r²SCAN predicts that Ca4GaSi3 [#25] has an atomic volume of 24.4 A^3/atom.

r²SCAN gives La2CdO4 [Fd-3m] a density of 5.93 g/cc, a decomposition energy ΔE_d (compound minus competing phases) of 205 meV/atom and an atomisation energy per atom of 5.68 eV per atom.

r2SCAN+rVV10 gives Nb3Te4S2 [#12] an atomic volume of 24.8 A^3/atom.

r²SCAN predicts that YSc3O6 [P21/m] has a density of 4.61 g/cc, a decomposition energy ΔE_d (compound minus competing phases) of 42 meV/atom and an atomisation energy per atom of 7.15 eV per atom.

Meep, on r2SCAN gives Heusler Co2FeSn a WGP extinction ratio at 248 nm of 27.4 dB and a transmission of the wire grid at 248 nm of 44 %.

r²SCAN gives LaGaTeO6 [#149] (temperature: 300) a κ_L along the highest-κ direction at room temperature (r2SCAN, BTE) of 7.89 W m-1 K-1, a κ_L (avg., isotopically pure, 300 K, r2SCAN-BTE) of 7.60 W m-1 K-1, a relative weight of four-phonon processes in the scattering of heat-conducting phonons at room temperature (r2SCAN Boltzmann transport) of 3.7 %, a phonon MFP at 50% of cumulative κ_L at room temperature from the Boltzmann transport equation with r2SCAN of 34.6 nm, a lattice thermal conductivity along the a axis at room temperature from the Boltzmann transport equation with r2SCAN of 7.89 W m-1 K-1 and a κ_ph(300 K) parallel to b from the Peierls–Boltzmann equation at the r²SCAN level of 7.89 W m-1 K-1.

r²SCAN predicts that SrCuScS3 [#63] has an atomic volume of 20.1 A^3/atom.

r²SCAN predicts that InGeSe [#166] has a density of 5.23 g/cc, a decomposition energy ΔE_d (compound minus competing phases) of 4 meV/atom and an atomisation energy per atom of 3.38 eV per atom.